Crystal, Space group, System, Functional, EA [eV]
ordered AlSb0.125As0.875, #216, "(100) slab, terminated by a half-occupied layer of Al, with SbAs3 beneath, from the bulk band edges", r2SCAN, 3.93
magnesium diselenite (MgSe2O5), #60, "(010) slab, Mg-terminated, with 3 O, 2 Se, 2 O, 2 O, 2 Se, 3 O, Mg and Mg beneath, from the bulk band edges", r2SCAN, 3.34
ULi4O5, #87, "(101) slab, Li-terminated, with O beneath, from the bulk band edges", HSE06, 2.03
1:2 ordered perovskite barium magnesium tantalum oxide, -, "(0001) slab, terminated by a half-occupied layer of Mg, with Ba beneath, from the bulk band edges", HSE06, -0.11
Sr2Cu2ZrSe5, C2/m, "(10-1) surface, ending in Cu over Se, from the bulk band edges", r2SCAN, 4.65
ScY2N3, #164, "(10-12) slab, ScY2N3-terminated, with ScY2N3 beneath, from the bulk band edges", HSE06, 2.79
MnK2P2S6, #14, "(001) slab, terminated by 2 S, with P beneath, from the bulk band edges", HSE06, 2.92
nickel(II) selenate (NiSeO4), #63, "(110) slab, O-terminated, with Se and 2 O beneath, from the bulk band edges", r2SCAN+U, 6.89
vacancy-ordered double perovskite rubidium hexaiodotellurate(IV), #128, "(100) slab, I-terminated, with I and Rb2TeI2 beneath, from the bulk band edges", HSE06, 4.41
Rh2CdO4, #227, "(100) slab, terminated by a half-occupied layer of Cd, with 2 O beneath, from the bulk band edges", HSE06, 2.61
Ba3Sb2O6, #2, "(011) slab, Sb-terminated, with Ba beneath, from the bulk band edges", HSE06, 0.89
Ta3LaO9, #12, "(001) slab, terminated by 6 O, with 3 Ta beneath, from the bulk band edges", r2SCAN, 4.61
cobalt diphosphide (CoP2), #14, "(100) slab, P-terminated, with Co beneath, from the bulk band edges", r2SCAN, 4.64
ordered Mg0.75Zn0.25O, #166, "(01-12) slab, terminated by a half-occupied layer of O, with a half-occupied layer of Mg, a half-occupied layer of O and MgZn beneath, from the bulk band edges", HSE06, 2.91
uranyl(VI) iodate (UO2(IO3)2), #14, "(010) slab, O-terminated, with I beneath, from the bulk band edges", HSE06, 4.58
CuY2O4, #64, "(111) slab, O-terminated, with 2 Cu beneath, from the bulk band edges", r2SCAN, 5.04
Li6O(PO4)Br, F-43m, "(211) surface, ending in Li2O2 over O2P (out of O2PBr) and Li, from the bulk band edges", r2SCAN, 0.32
CoBaOS, #63, "(130) slab, Co-terminated, with Ba beneath, from the bulk band edges", HSE06, 1.49
BeCsAsO4, #33, "(010) slab, O-terminated, with Cs, O and Be beneath, from the bulk band edges", HSE06, 0.61
InKTe2, #140, "(211) slab, KIn-terminated, with Te beneath, from the bulk band edges", r2SCAN+rVV10, 3.52
AlGaO3, #33, "(010) slab, terminated by 2 O, with Ga beneath, from the bulk band edges", r2SCAN, 3.94
VMgF6, #2, "(101) slab, F-terminated, with 2 F beneath, from the bulk band edges", HSE06, 5.94
CuTaS3, Pnma, "(101) surface, ending in Cu over S, from the bulk band edges", HSE06, 4.56
AgZrO5As, #15, "(100) slab, O-terminated, with O and AgZrOAs beneath, from the bulk band edges", r2SCAN, 3.92